Computed values

r²SCAN predicts that an isolated In impurity in Al1 Fe1 Si2 (Cmcm) has a solution enthalpy ΔH_sol of indium of 1.27 eV, an E_sol(In) at the solubility limit of 1.27 eV and a change in supercell volume due to one In atom of 7.5 Å3. DD-RSH-CAM with spin-orbit coupling predicts that Y2Se3 (Fddd) has a calculated electronic band gap of 2.39 eV. the study of a defect (r²SCAN, against HSE06's band edges) gives Sb replacing Si in 4H-SiC a defect formation energy at mid-gap under the most favorable growth conditions of 3.05 eV and a mid-gap defect formation energy minimised over sites and allowed chemical potentials of 3.05 eV. PBEsol gives Bi1 In1 Te2 (R3m) an E_f of -0.19 eV/atom. r²SCAN gives the (21-30) surface of Zr6PtBi2 (P-62m) an E_surf of 1.50 J m-2. r²SCAN predicts that Al8 Li1 Mn2 (Cm) has a magnetic moment per atom of 0.00 μB per atom. r²SCAN predicts that Cu1 La1 Pd1 Si2 (I4̄m2) has a calculated density of 6.84 g/cm^3, a decomposition energy (negative if stable) of 0 meV atom⁻¹, a cohesive energy of 5.04 eV/atom and a density of states at the Fermi level of 0.36 per eV per atom. r²SCAN gives Cr1 N12 Zr23 (Pmm2) an E_f of -1.32 eV/atom.